Simulation summary

formula  symmetry  case  functional  remark  surface energy γ [J/m²]
TaV2N  C2/m  (001) surface, 8.4 Å film  AM05  doubtful: it includes the strain energy of another functional's geometry  4.0
NiRu3 (11-20) surface  P-6m2, No. 187  4.0 Å thick film  SevenNet-0 (machine-learned potential)  -  2.9
Al2Ni2Y (100) surface  I4/mmm, No. 139  8.1 Å thick film  HSE  doubtful: it includes the strain energy of another functional's geometry  1.5
AlCuNb (110) surface  I4mm, No. 107  8.1 Å thick film  PET-OMat-S (machine-learned potential)  -  1.8